Task: estimate the optB88-vdW//rev-vdW-DF2 result for the reaction Zr(CH3O)* → Zr* + CH3O* on Al-terminated D023-ZrAl3(110) (remark: this method puts whole depositions too far uphill).
Answer: ΔE_rxn (species adsorbed separately) 0.46 eV

Task: estimate the HSE06-D3(BJ)//r2SCAN+rVV10 result for the reaction O-H* + O-BCl2* → (O)2BCl* + HCl (later ligand exchange; following O-H* + BCl3 → O-BCl2* + HCl; the grafted B is bonded to two O of the surface) on hydroxylated monoclinic HfO2(001), with 7.6 bridging OH per nm² (1.06 nm² cell) (remark: not checked against measurements; the initial surface has a lower form).
Answer: energy of the separated products relative to the initial state 1.35 eV and reaction energy to the separated products, at the best site found 0.67 eV